Calculated properties

compound & symmetry & functional & result \\
\hline
GdTmAg2Te4 & Cmm2 & r2SCAN+rVV10 shifted to the HSE06 gap & n∞ 3.09; high-frequency dielectric constant ε∞ 9.56; 589 nm refractive index 3.85; double refraction at long wavelengths 0.098; birefringence Δn at 589 nm 0.107; E_onset (direct absorption, α = 1/μm) 1.87 eV \\
ScRhP & P21/m & DFT (r2SCAN) & optical reflectivity R at 450 nm 48 %; optical reflectivity R at 550 nm 48 %; optical reflectivity R at 633 nm 47 %; optical reflectivity R at 650 nm 47 % \\
NiCu3 & Pmmn & DFT (r2SCAN) & Ni 3d partial density of states at the Fermi level per eV per Ni atom 0.66; Cu 3d partial density of states at the Fermi level per eV per Cu atom 0.12 \\
Ba4Sn3O10 & I4/mmm & DFT (r2SCAN) & in-plane electron effective mass m*ab 0.28 m0; effective mass of electrons along the crystallographic c axis 0.74 m0 \\
Rb3Sb2I6Cl3 & P-3m1 & r2SCAN+rVV10 & main component Vzz of the EFG tensor at Sb -4.74 ×10²¹ V/m²; ηQ(Sb) 0.00; Sb NQCC (absolute value) 62.3 MHz; highest nuclear quadrupole resonance frequency of antimony 18.7 MHz; main component Vzz of the EFG tensor at I 51.3 ×10²¹ V/m²; ηQ(I) 0.02 \\
C8H7NdO9 & P-1 & r2SCAN+rVV10 & stiffness coefficient c44 17.8 GPa; stiffness coefficient c55 22.0 GPa; stiffness coefficient c66 33.7 GPa; stiffness coefficient c14 4.4 GPa; stiffness coefficient c15 3.2 GPa; stiffness coefficient c16 -2.8 GPa \\
RhCuZnGa & F-43m & DFT (r2SCAN) & volume per atom 13.1 Å3/atom \\
Li2CuW2O8 & P-1 & r2SCAN+U & Bader partial charge averaged over Li sites 0.91 e; Bader partial charge averaged over Cu sites 1.33 e; Bader partial charge averaged over W sites 3.16 e; Bader partial charge averaged over O sites -1.18 e \\